{"formula": "BiCu2K4Sb", "sg": "Amm2, orthorhombic", "case": "Sb-site Sn (Sn_Sb), on 1 of 4 sublattice sites", "xc": "r²SCAN", "remark": "doubtful", "substitution energy [eV]": 1.6}
{"formula": "Co2NiTe4", "sg": "I4_1/amd, tetragonal", "xc": "GGA-PBEsol", "density of states within about 0.4 eV of the Fermi level [states/eV per atom]": 0.414}
{"formula": "CoIr2Ru", "sg": "Cm, monoclinic", "xc": "optB88-vdW", "computed band gap [eV]": 0.0}
{"formula": "HgZn2S3", "sg": "P3m1", "case": "(11-20) surface, 9.7 Å film", "xc": "r²SCAN", "ionization potential [eV]": 6.1}
{"formula": "Ag12AlMg3", "sg": "P4/mmm, tetragonal", "case": "neutral Ag-site vacancy (V_Ag) (site 4 of 5), 32-atom host supercell", "xc": "optB88-vdW", "density of states within about 0.4 eV of the Fermi level [states/eV per atom]": 0.294}
{"formula": "ScSe2Y", "sg": "Cm, monoclinic", "xc": "GGA-PBEsol", "elastic Debye temperature [K]": 356.8}
{"formula": "HfN6Sc5", "sg": "C2/m, monoclinic", "case": "(010)-oriented surface, 14.2 Å thin film", "xc": "HSE03", "work function [eV]": 2.0}
{"formula": "CoFeTaTi", "sg": "F-43m, cubic", "case": "(110)-oriented surface, 4.2 Å thin film", "xc": "r²SCAN", "remark": "doubtful", "work function [eV]": 4.3}
{"formula": "chalcopyrite As2BeGe", "case": "(110)-oriented surface, 15.3 Å thin film", "xc": "LDA", "remark": "doubtful: it includes the strain energy of another functional's geometry", "surface energy [J/m²]": 1.1}
{"formula": "GeSi5VW2", "sg": "Fmm2, orthorhombic", "xc": "GGA-PBEsol", "density of states within about 0.2 eV of the Fermi level [states/eV per atom]": 0.324, "shear modulus (Hill average) [GPa]": 168.1, "Young's modulus (Hill average) [GPa]": 397.8, "Poisson's ratio (Hill average)": 0.183, "longitudinal speed of sound in a polycrystal [km/s]": 7.051, "transverse speed of sound in a polycrystal [km/s]": 4.391}
{"formula": "CNSc4", "sg": "P2/m, monoclinic", "case": "neutral C-on-N antisite (C_N), 24-atom supercell, referenced to the pure elements", "xc": "HSE06", "remark": "doubtful: it includes the strain energy of another functional's geometry", "formation energy [eV]": 2.4}
{"formula": "Co3RhSb12", "sg": "R-3, rhombohedral", "case": "Sb-site Pb (Pb_Sb) (next to 1 Co, 1 Rh and 2 Sb), on 1 of 24 sublattice sites", "xc": "r²SCAN+rVV10", "remark": "doubtful: it includes the strain energy of another functional's geometry", "substitution energy [eV]": 0.9}
{"formula": "AgAuCl6Fr2", "sg": "I4/mmm, tetragonal", "case": "(100)-oriented surface, 10.9 Å thin film", "xc": "r²SCAN+rVV10", "remark": "doubtful: it includes the strain energy of another functional's geometry", "surface energy [J/m²]": 0.2}
{"formula": "BiNbO4", "sg": "P-1", "xc": "HSE06", "remark": "doubtful: it includes the strain energy of another functional's geometry", "formation energy [eV per atom]": -2.1}
{"formula": "Au3Ge2", "sg": "P-1", "case": "(010) surface, 10.5 Å film", "xc": "PET-OMat-S (machine-learned potential)", "surface energy [J/m²]": 0.4}
{"formula": "MgLa2Al", "sg": "Fm-3m", "xc": "GGA-PBEsol", "density of states within about 0.2 eV of the Fermi level [states/eV per atom]": 0.820, "mean Fermi velocity [10⁵ m/s]": 2.918}